Simulation summary

transition-state theory on optB88-vdW//r2SCAN+rVV10 run on amorphous SiO2 with 4.1 OH per nm², reaction O-H* + InMe3 → O-InMe2* + CH4 (InMe3 = trimethylindium) at a full inhibitor layer of (dimethylamino)trimethylsilane (bound by SiMe3(NMe2) + H* → SiC3H9* + C2H7N; 2.8 per nm²), 1.45 nm² cell, gas at 10 Pa (remark: not checked against measurements; one patch of a glass that a learned potential made; the slab has a lower form; with estimated vibrations) finished: log10 of the net rate per site in s⁻¹, ignoring competing reactions (150 °C) = -10.4, log10 of the net rate per site in s⁻¹, ignoring competing reactions (250 °C) = -9.0, log10 of the net rate per site in s⁻¹, ignoring competing reactions (350 °C) = -8.0
transition-state theory on optB88-vdW//r2SCAN+rVV10 run on amorphous Si3N4 surface with 4.3 NH2 nm⁻² and 4.3 NH nm⁻², reaction Ru(dmbd)(CO)3 → Ru(dmbd)(CO)2* + CO (Ru(dmbd)(CO)3 = tricarbonyl(2,3-dimethylbutadiene)ruthenium) at a full inhibitor layer of acetic acid (bound by AcOH + NH2* → C2H3O2* + NH3; 4.3 per nm²), 10 Pa gas pressure, 1.16 nm² cell (remark: not checked against measurements; a spectator ligand has slipped on or left its metal; its edge-sharing tetrahedra may be unusually reactive; one patch of a glass that a learned potential made; the slab has a lower form; with estimated vibrations) finished: log10 of the net rate per site in s⁻¹, ignoring competing reactions (150 °C) = -21.3, log10 of the net rate per site in s⁻¹, ignoring competing reactions (250 °C) = -17.3, log10 of the net rate per site in s⁻¹, ignoring competing reactions (350 °C) = -14.6